Calculated properties

We ran LAK on r2SCAN geometries on a Zn atom (bonded to 4 O; 3.74 Å from the defect) at an O vacancy holding two H (charge +2; as one H on metal and a hydroxyl; the missing O was bonded to 2 Ga and 1 Zn; nearest metals Ga at 2.0 Å, Zn at 2.1 Å, Ga at 2.5 Å, Ga at 3.1 Å and In at 3.4 Å) in a-InGaZnO4 (remark: such values missed their lab check; a learned potential made the glass) and found that its C_Q (e²qQ/h) of ⁶⁷Zn is -24.2 MHz.